First-principles data

r2SCAN meta-GGA run on In₂Au₄SbBi in Cmme (remark: doubtful: it includes the strain energy of another functional's geometry) finished: energy of formation = -0.10 eV per atom
SevenNet-0 (machine-learned potential) run on VIrCoSn in F-43m finished: energy of formation = -0.19 eV per atom
TM run on zinc selenate (ZnSeO₄) in I4₁/a finished: onset of strong absorption (10 per μm) = 4.012 eV, reflectance at 589 nm = 12.66 %, refractive index at 589 nm = 2.105, extinction coefficient at 589 nm = 0.000, refractive index at 193 nm = 2.148, extinction coefficient at 193 nm = 0.543
GGA-PBEsol run on BiZrSc in I4/mmm finished: density of states within about 0.2 eV of the Fermi level = 1.010 states/eV per atom
GGA-PBEsol run on HfCa₂GeO₆ in I4/m finished: volume = 11.6 Å³ per atom
HSE06 hybrid DFT run on Ba3SrFe2O6 in C2 finished: calculated band gap = 1.15 eV
GGA-PBEsol run on AuPt₄Mn₅ in P4/mmm (remark: not the ground state; without LO-TO splitting) finished: top optical phonon = 261 cm⁻¹
GGA-PBEsol run on CuGeF4 in C2/c, on the lattice of MnGeF4 finished: mean distance to the nearest neighbour = 1.935 Å, mean distance from the Cu site to its 6 nearest neighbours = 2.092 Å
HSEsol+SOC run on Sn₄AgPt₃Ba₂ in P4̄m2 finished: volume = 23.8 Å³ per atom
HSE06 hybrid DFT run on NbSe2Cl2, sheet, -2% uniaxial strain in its plane, at right angles to a shortest lattice vector finished: ionization potential = 5.95 eV
PBEsol+DMFT run on Sn₂Ni₃Cu₃ in Pm, biaxially strained by +2.4% in the (010) plane finished: largest lasting moment of a d shell in the paramagnet = 0.087 μB, largest instantaneous moment of a d shell = 0.970 μB, mass enhancement of the quasiparticles = 1.313
GGA-PBEsol run on Hf₁₀Si₆C in P3̄1m finished: calculated band gap = 0.00 eV
r2SCAN meta-GGA run on C3Si7 in Cm, +2.4% biaxial strain in the (001) plane, other dimensions held (remark: doubtful) finished: energy relative to the unstrained cell = 16.54 meV/atom
HSE06 hybrid DFT run on GaCdAsSe in R3m finished: calculated band gap = 1.01 eV
evGW0@r2SCAN run on Cs2La2TeSe3 in P3m1, +3% biaxial strain in the (11-20) plane finished: calculated smallest direct gap = 3.340 eV
HSE06 hybrid DFT run on tetragonal tungstic oxide in P4/nmm (remark: doubtful) finished: mean electron mass = 0.28 electron masses [measured: WO3 (P21/c): electron mass 0.9 m_e (298 K, approximate value)]
HISS run on Al₃Co₃Nb₂TaLi₃ in Cc finished: calculated band gap = 0.72 eV
PBEsol+D3(BJ) run on C₂₂H₁₅Br₂O₆P in P1 (remark: doubtful: it includes the strain energy of another functional's geometry) finished: energy of formation = -0.21 eV per atom
SevenNet-0 (machine-learned potential) run on Fe3Pt2PdNi2 in Pmmm (remark: doubtful: it relaxed to a cell whose proportions differ from the given one's by over 8%) finished: bulk modulus = 115 GPa
r2SCAN meta-GGA run on chromium disilicide (CrSi₂) in Fddd finished: median energy of the optical transitions = 2.634 eV
HSE06 hybrid DFT run on RuTa₇ in Im3̄m finished: bulk modulus = 216 GPa
PET-OMAD-S (machine-learned potential) run on In₂AgAu₈ in C2/m finished: shear modulus (Hill average) = 16.01 GPa, Young's modulus (Hill average) = 46.12 GPa, Poisson's ratio (Hill average) = 0.440, longitudinal speed of sound in a polycrystal = 3.025 km/s, transverse speed of sound in a polycrystal = 0.990 km/s, elastic Debye temperature = 128.8 K
HSE12 run on Bi₂VZr₃Ti₃ in P6̄2m finished: calculated band gap = 0.00 eV
HSE06+D3 run on C₈H₆O₂ in P2₁/c finished: density = 1.354 g/cm³, mean distance to the nearest neighbour = 1.148 Å, lattice constant a = 7.643 Å, lattice constant b = 5.182 Å, lattice constant c = 9.374 Å, β of the conventional cell = 117.6 °
r2SCAN meta-GGA run on Sr2PtCoSi2 in P-4m2 finished: density of states within about 0.2 eV of the Fermi level = 0.447 states/eV per atom
r2SCAN meta-GGA run on Re3Fe7Ni2Pd2 in P4mm, on the lattice of Mn3Fe7Ni2Pd2 finished: density of states within about 0.4 eV of the Fermi level = 0.752 states/eV per atom, spin polarisation near the Fermi level = -40.00 %, largest spin moment on one atom = 2.904 μB
optB86b-vdW run on stannite CZGS in I4̄2m finished: calculated band gap = 0.53 eV [measured: band gap 2.25 eV (stannite, 300 K, direct)]
SCAN run on In₅CoY in P4/mmm, uniaxial strain ∥ [001]: +0.8% finished: density of states within about 0.2 eV of the Fermi level = 0.324 states/eV per atom
HSE06 hybrid DFT run on Ni₃Co in P6̄m2, biaxially strained by +1.5% in the (0001) plane (remark: doubtful: the average over energy may be far from the value at the Fermi level itself, and can even change the other way) finished: density of states within about 0.2 eV of the Fermi level = 0.464 states/eV per atom
GGA-PBEsol run on cadmium germanium nitride (CdGeN₂) in R3̄m finished: density of states within about 0.2 eV of the Fermi level = 0.176 states/eV per atom, mean Fermi velocity = 2.656 10⁵ m/s, elastic constant C11 = 97.14 GPa, elastic constant C12 = 51.19 GPa, elastic constant C13 = 69.75 GPa, elastic constant C33 = 243.2 GPa
HSE06 hybrid DFT run on SnNb₃Te₆ in P6₃22 (remark: doubtful: it includes the strain energy of another functional's geometry) finished: energy of formation = -0.51 eV per atom
LAK run on Mo₂TaHfGe₂ in P4mm finished: density of states within about 0.2 eV of the Fermi level = 0.706 states/eV per atom